{"formula": "bare (0001)-oriented ruthenium surface", "case": "surface Ru atom (bonded to 9 Ru, and to Cl of the adsorbate; level with the adsorbate-free surface's top heavy atom; one of 5 alike) beside reacted Si(nPr)Cl3 (split into C3H7Cl2Si (on Ru) and Cl (on Ru)), adsorption density 0.99 nm⁻²", "xc": "PBEsol ΔSCF on r2SCAN+rVV10 geometries", "remark": "its lab check passed, but had no case like this; other products may be lower", "core-level Ru 3d5/2 binding energy (from the Fermi level, calibrated to one measured line) [eV]": 279.77, "core-level Ru 3d5/2 binding-energy shift (relative to the substrate's own line) [eV]": -0.22}